monoclinic KFeAgF6 (space group C2, no. 5), (100) slab, thickness t = 8.8 Å / optB88-vdW / valence band maximum below the vacuum level: 7.1 eV
cubic SnSSe (space group F-43m, no. 216), (001) slab, thickness t = 10.6 Å / DFT-HSE06 / valence band maximum below the vacuum level: 6.2 eV
Na3BrI2 (space group I4/mmm), (110) surface, 6.3 Å film / DFT-PBEsol / valence band maximum below the vacuum level: 6.3 eV
trigonal Pb6STe5 (space group P-3m1, no. 164), (10-10) slab, thickness t = 3.9 Å / DFT-HSE06 / valence band maximum below the vacuum level: 4.8 eV